DFT (r2SCAN) predicts that La5GaSn2 in I4/mcm has a formation energy from the elements of -0.74 eV/atom.
DFT (r2SCAN) predicts that GdCuPb in P6_3/mmc has a formation energy from the elements of -0.43 eV/atom.
r2SCAN+rVV10 predicts that Li2ZrCl6 in R-3 has a formation energy from the elements of -2.17 eV/atom.
DFT (r2SCAN) predicts that EuTa2O6 in Pnma has a formation energy from the elements of -3.28 eV/atom.
DFT (r2SCAN) gives La2Ir4BiSb3 in P-4m2 a formation energy from the elements of -0.64 eV/atom.
r2SCAN+rVV10 predicts that Hg2GeI6 in C2/m has a formation energy from the elements of -0.29 eV/atom.
DFT (r2SCAN) gives AgAu2Zn3 in Cmmm a formation energy from the elements of -0.17 eV/atom.
DFT (r2SCAN) gives Ti2TaRh3 in P2/m a formation energy from the elements of -0.68 eV/atom.
DFT (r2SCAN) predicts that Ca4CmO(BO3)3 in Cm has a formation energy from the elements of -3.19 eV/atom.
r2SCAN+rVV10 gives LaPuCl6 in P-6 a formation energy from the elements of -2.69 eV/atom.
DFT (r2SCAN) predicts that NaLi2BeF6 in C2/c has a formation energy from the elements of -2.89 eV/atom.
r2SCAN+rVV10 predicts that Cs6Au2ClF3 in C2/m has a formation energy from the elements of -1.91 eV/atom.
DFT (r2SCAN) gives Sr5IrAu in C2/c a formation energy from the elements of -0.32 eV/atom.
DFT (r2SCAN) predicts that Ba2LaOsO6 in C2/m has a formation energy from the elements of -2.68 eV/atom.
r2SCAN+U gives Sr3LaCr2Mo2O12 in Pm a formation energy from the elements of -2.81 eV/atom.
DFT (r2SCAN) predicts that Sc2Pt2InGa3 in Cm has a formation energy from the elements of -0.89 eV/atom.